crystal, space group, system, theory, cell volume per atom [Å³/atom]
stannite Cu2CdGeSe4, I-42m, -4.5% biaxial strain in the (100) plane, hybrid DFT (HSE06), 22.5